Simulation summary

compound	symmetry	case	functional	remark	calculated smallest valence-to-conduction band gap at the same k-point [eV]	experiment
S7 Se1 Zr4	Cm	2D slab, 1 layer	r2SCAN+D3(BJ)	-	1.370	-
KBaSb	P63/mmc	(11-20) surface, 8.9 Å film	GW (G0W0 from PBEsol)	-	0.877	-
MgCdZnTe3	Cm	-	r2SCAN meta-GGA	-	1.879	-
B4CO4	-	(110) film, about 12 Å thick (on the ordered crystal's own axes)	HISS	-	7.237	-
Al1 Ga1 In2 Te4(100) slab	I-42m	16.6 Å film	HISS	doubtful: the cells may differ in a second way, such as a distortion that only some of them made, so their differences needn't come from the stated change	0.827	-
NbVO5	P21/m	-	HISS	-	4.550	-
Hf3 Se6 Te2 Zr1	Cm	2D slab, 1 layer	HSE06+D3	-	0.681	-
Cu3 In1 Se4(100) slab	I-42m	5.6 Å film	HSE06 hybrid DFT	-	1.280	-
In2 S1(10-10) slab	P31m	17.1 Å film	HSE06 hybrid DFT	-	0.447	-
Ca2 Hf3 O8	C2/m	-	HSE06 hybrid DFT	-	6.028	-
Cs5 Cu1 Sb2	R-3m	-	HSEsol	-	1.780	-
RaAg2SiSe4	I222	(001) surface, 12.5 Å film	HSE06 hybrid DFT	-	1.925	-
Ba3 In2 O4 S2	I4/mmm	-	HISS	-	1.912	-
Cd1 Pb4 S3 Se2(100) slab	I4mm	8.4 Å film	TASK	-	2.246	-
Ga5 N2 P3(100) slab	Imm2	3.6 Å film	HSEsol	-	3.316	-
Cd1 S1(11-20) slab	R3m	10.3 Å film	GAM	-	1.961	bulk Cd1 S1 (wurtzite, P63mc): band gap 2.45 eV